Crystal, Space group, Functional, Result
CdMgS₂, P4̄m2, DFT-r2SCAN, distance to the convex hull 19 meV per atom; cohesive energy 3.40 eV per atom; density ρ 3.47 g cm⁻³
LiRhF6, R-3, DFT-r2SCAN, Li-projected mean phonon frequency 298 cm-1; Rh-projected mean phonon frequency 289 cm-1; F-projected mean phonon frequency 310 cm-1